First-principles data

* amorphous Ga-Zn oxide (Ga:Zn = 5:1), Ga atom (bonded to 4 O; 3.12 Å from the defect) (the higher in coupling of 2 such) at an O vacancy holding one H (charge -1; as H on metal; the missing O was bonded to 2 Ga and 1 Zn; nearest metals Ga at 1.6 Å, Ga at 1.6 Å, Zn at 2.3 Å, Ga at 2.9 Å and Ga at 3.1 Å): DFT-r2SCAN (remark: such values missed their lab check; a learned potential made the glass; metals trap two of the electrons) gallium-71 quadrupolar coupling C_Q 14.6 MHz, quadrupole asymmetry parameter η 0.41
* amorphous indium gallium zinc oxide with an atomic ratio of In:Ga:Zn = 2:3:1, Ga atom (bonded to 4 O; to 5 O without the defect; 2.45 Å from the defect) at an O vacancy holding one H (charge +1; as H on metal; the missing O was bonded to 1 In, 1 Ga and 1 Zn; nearest metals In at 1.7 Å, Zn at 2.1 Å, Ga at 2.4 Å, In at 3.2 Å and In at 3.4 Å): DFT-r2SCAN (remark: such values missed their lab check; a learned potential made the glass; includes a lasting rearrangement of the glass) gallium-71 quadrupolar coupling C_Q 13.6 MHz, quadrupole asymmetry parameter η 0.53